According to SevenNet-0 (machine-learned potential), PdNiAuSn (I-4m2) has an elastic constant C44 of 17.63 GPa, a Poisson's ratio (Hill average) of 0.463, a longitudinal speed of sound in a polycrystal of 3.481 km/s, a transverse speed of sound in a polycrystal of 0.915 km/s and an elastic Debye temperature of 122.6 K. According to HSE06 hybrid DFT, RhSrF6 (R-3, No. 148) (remark: doubtful: it relaxed to a cell whose proportions differ from the given one's by over 8%) has an elastic constant C44 of 15.87 GPa, a largest spin moment on one atom of 0.689 μB, a Poisson's ratio (Hill average) of -0.007, a longitudinal speed of sound in a polycrystal of 2.238 km/s, a transverse speed of sound in a polycrystal of 1.588 km/s and an elastic Debye temperature of 195.0 K.